DFT results

compound  symmetry  case  functional  remark  result
vanadium disilicide  P6222  bromine trapped by the silicon vacancy, Br adjacent to 5 V and 9 Si  RPBE on rescaled r²SCAN geometries  not checked against measurements; the lowest interstitial has a host atom off its site, which may take a high barrier to reach; in the undisturbed crystal it would dissolve less, bind to vacancies much more strongly and perhaps move faster  binding energy of interstitial bromine to the vacancy excluding ZPE (positive for attraction) 6.28 eV; trapping energy of interstitial bromine at the vacancy (positive if trapping is favourable, including r2SCAN zero-point energy) 6.27 eV
CoSi2  Fm-3m  cleavage through a sheet of Ir on Co sites in the (111) plane, fluorite-type structure, 2.05 Ir per nm² or 1 per 4 primitive cells of the plane, neutral cell, cut between atomic planes 1.53 Å apart, with Si outermost on both sides  r²SCAN+rVV10 on r²SCAN geometries  not checked against measurements  segregation energy per Ir atom from the bulk to the relaxed fracture surface (negative for an embrittler) -0.44 eV; relative change in relaxed work of separation with respect to the pure crystal -3.8 %; Griffith work of fracture after relaxation (both fracture surfaces together) 3.70 J/m²